Calculated properties

| Compound | System | Theory | Remark | a_iso(⁶⁷Zn) [MHz] | Axial component (A∥ − A_iso)/2 of the ⁶⁷Zn hyperfine tensor [MHz] |
|---|---|---|---|---|---|
| wurtzite zinc(II) oxide | complex formed by copper replacing zinc and an oxygen monovacancy (Cu_Zn–V_O), charge 0, spin 1/2, about Cs symmetry, nucleus: Zn with 3 O at 2.01 Å, 3.03 Å from the atom with the most spin, mean of 2 alike | hybrid DFT (HSE06) | this charge is never the stable one; the isotropic part lacks core polarization | -3.46 | 0.15 |